Calculated properties

With PBEsol, we obtain for AuHfF6 (space group Fm-3m, No. 225) a density of states N(E) averaged over approximately EF ± 0.2 eV of 0.709 states/eV per atom.

With PBEsol, we obtain for Ni5Co (space group C2/m, No. 12) ((001) in-plane biaxial strain of +1%) a density of states N(E) averaged over approximately EF ± 0.2 eV of 1.331 states/eV per atom, a spin polarization ratio near the Fermi energy of -75.85 %, a maximum spin magnetic moment on a single atom of 1.726 Bohr magnetons, a strain energy per atom of 2.860 meV per atom and an avg. in-plane stress (+ = tension) of 4.580 GPa.

Calculations on PdCuAuIn (space group Pmmm) (at 3 GPa) with vdW-DF-C09 yield a density of states N(E) averaged over approximately EF ± 0.2 eV of 0.376 states/eV per atom and a Fermi-surface average of vF of 7.537 10⁵ m/s.

Calculations on ordered In0.5Ga0.5Bi (space group C2/m, No. 12) with r²SCAN yield a density of states N(E) averaged over approximately EF ± 0.2 eV of 0.330 states/eV per atom.

With vdW-DF-cx, we obtain for CuAu3Sc4 (space group P4/mmm, No. 123) ((001) in-plane biaxial strain of +0.75%) a density of states N(E) averaged over approximately EF ± 0.2 eV of 0.759 states/eV per atom.

With HSE06, we obtain for ordered TaRuSi0.5Ge0.5 (space group Pm, No. 6) a density of states N(E) averaged over approximately EF ± 0.2 eV of 0.496 states/eV per atom.

With PBEsol, we obtain for La2LiAuIn4 (space group Amm2) a density of states N(E) averaged over approximately EF ± 0.2 eV of 0.499 states/eV per atom.

With OFR2, we obtain for In5Hf3 (space group Pmmm, No. 47) a density of states N(E) averaged over approximately EF ± 0.2 eV of 0.473 states/eV per atom.

Calculations on HfMo3N4 (space group C2/m) (-3% uniaxial strain along [001], other dimensions held) with vdW-DF-cx yield a density of states N(E) averaged over approximately EF ± 0.2 eV of 0.347 states/eV per atom.

Calculations on Co2Y4Mg3 (space group P2/m, No. 10) (+1.5% [100] uniaxial strain) with LDA yield a density of states N(E) averaged over approximately EF ± 0.2 eV of 0.885 states/eV per atom.

Calculations on YCa2Te3 (space group P-3m1, No. 164) with PBEsol yield a density of states N(E) averaged over approximately EF ± 0.2 eV of 0.274 states/eV per atom, a GH of 28.56 GPa, a Young's modulus E in the Hill approximation of 71.64 GPa, an elastic modulus C11 of 84.94 GPa, an elastic modulus C12 of 24.55 GPa and an elastic modulus C13 of 36.03 GPa.

With r²SCAN, we obtain for MnOs6Ga (space group P-6m2) (on the lattice of MnNi6Ga) a density of states N(E) averaged over approximately EF ± 0.2 eV of 0.771 states/eV per atom.

Calculations on TiMoS2Te2 (space group P-6m2, No. 187) with LDA yield a density of states N(E) averaged over approximately EF ± 0.2 eV of 0.780 states/eV per atom, a spin polarization ratio near the Fermi energy of 10.92 % and a maximum spin magnetic moment on a single atom of 0.096 Bohr magnetons.

With WC, we obtain for Ga3Co4Hf (space group I4/mmm, No. 139) a density of states N(E) averaged over approximately EF ± 0.2 eV of 0.596 states/eV per atom.

With WC, we obtain for Hf2TiWAlN5 (space group Imm2, No. 44) (-1% [010] uniaxial strain) a density of states N(E) averaged over approximately EF ± 0.2 eV of 0.370 states/eV per atom.

With MS2, we obtain for Ga2ZnMg6 (space group P-62m, No. 189) a density of states N(E) averaged over approximately EF ± 0.2 eV of 0.456 states/eV per atom.

Calculations on MoWSi2C4 (space group P3m1) with SCAN yield a density of states N(E) averaged over approximately EF ± 0.2 eV of 0.414 states/eV per atom.

With optB86b-vdW, we obtain for Cr2ThGe2 (space group I4/mmm, No. 139) (external pressure of 7.5 GPa) a density of states N(E) averaged over approximately EF ± 0.2 eV of 0.808 states/eV per atom and a maximum spin magnetic moment on a single atom of 2.211 Bohr magnetons.

Calculations on Ti2SiCrC4 (space group P3m1, No. 156) (with the lattice vectors of Ti2SiMoC4) with r²SCAN yield a density of states N(E) averaged over approximately EF ± 0.2 eV of 0.088 states/eV per atom, a spin polarization ratio near the Fermi energy of 82.90 %, a GH of 71.69 GPa, a Young's modulus E in the Hill approximation of 187.0 GPa, an elastic modulus C11 of 291.6 GPa and an elastic modulus C12 of 107.6 GPa.

Calculations on NiIrRaSe6 (space group P312, No. 149) (with the lattice vectors of RaIrPtSe6) with PBEsol yield a density of states N(E) averaged over approximately EF ± 0.2 eV of 0.603 states/eV per atom.

With LDA, we obtain for NbMoRuPt (space group F-43m) a density of states N(E) averaged over approximately EF ± 0.2 eV of 1.112 states/eV per atom and a Fermi-surface average of vF of 3.214 10⁵ m/s.

Calculations on aluminium (external pressure of 5 GPa) with AM05 yield a density of states N(E) averaged over approximately EF ± 0.2 eV of 0.372 states/eV per atom and a Fermi-surface average of vF of 14.61 10⁵ m/s.

With PBEsol, we obtain for Cr2Lu2C3 (space group C2/m, No. 12) ((100) in-plane biaxial strain of +1.6%) (remark: doubtful: the average over energy may be far from the value at the Fermi level itself, and can even change the other way) a density of states N(E) averaged over approximately EF ± 0.2 eV of 0.604 states/eV per atom.

Calculations on Hg3Ta (space group P-6m2, No. 187) with HSE06 yield a density of states N(E) averaged over approximately EF ± 0.2 eV of 0.433 states/eV per atom, a Fermi-surface average of vF of 5.461 10⁵ m/s, a GH of 38.15 GPa, a Young's modulus E in the Hill approximation of 101.7 GPa, an elastic modulus C11 of 155.8 GPa and an elastic modulus C12 of 84.36 GPa.